Calculated properties

formula & case & method & remark & result \\
\hline
clean Ir(111) & band of the symmetric C-H stretch of CH3 bonded to N (5 modes per cell) at the reacting site after the step Ti(NMe2)4 → Ti(NMe2)3* + NMe2*, 1.0 nm² cell & r2SCAN+rVV10 & such values missed their lab check in r2SCAN+rVV10; the product may have lower forms & ω_harm (lowest mode of the band) 2905 1/cm; harmonic vibrational frequency of the band's highest mode 2937 1/cm \\
MgF2(110) & ligand transfer F* + SiBr4 → Br* + SiFBr3, which hands Br to a top Mg atom (originally bonded to 5 F), 1.58 nm² cell & HSE06-D3(BJ)//r2SCAN+rVV10 & not checked against measurements; the ligand ends on another atom & energy of the separated products relative to the most strongly bound state found 1.12 eV \\